Computed values

[r2SCAN with HSE06 band edges] HfAs2O7 (space group P21/c), Nb_Hf (remark: further charges may be stable): zero-phonon energy for hole capture at a centre of charge -1 = 4.13 eV
[DD-RSH-CAM] hawleyite (CdS), Ti_i: zero-phonon line energy E_ZPL for capture of an electron by the defect with charge +3 = 1.34 eV, relaxation energy E_rel (electron capture, initial charge +3) = 0.56 eV, average phonon energy for electron capture in charge state +3 = 36 meV, photoluminescence peak energy for radiative recombination of a conduction-band electron with the defect in charge state +3 = 0.78 eV, photoluminescence linewidth at 300 K for recombination of a conduction-band electron with the defect in charge state +3 = 0.43 eV
[DD-RSH-CAM] černýite (Cu2CdSnS4), Cu_Cd: zero-phonon energy for hole capture at a centre of charge -1 = 1.05 eV, d_FC (hole capture, initial charge state -1) = 0.15 eV, average phonon energy for hole capture in charge state -1 = 32 meV, peak emission energy E_em for hole capture at charge -1 (if radiative) = 0.89 eV, photoluminescence linewidth at 300 K for recombination of a valence-band hole with the defect in charge state -1 = 0.22 eV
[r2SCAN+rVV10 with HSE06 band edges] BaBi2O4 (space group C2/m), Ba_Bi, atomic position 4i: 0.1, 0, 0.81 (remark: further charges may be stable): zero-phonon line energy E_ZPL for capture of an electron by the defect with charge 0 = 2.39 eV, relaxation energy E_rel (electron capture, initial charge 0) = 0.84 eV, average phonon energy for electron capture in charge state 0 = 32 meV, lower bound on the Huang–Rhys factor S for electron capture in charge state 0 = 26.0, classical energy barrier to non-radiative electron capture by the defect in charge state 0 = 0.72 eV, photoluminescence peak energy for radiative recombination of a conduction-band electron with the defect in charge state 0 = 1.56 eV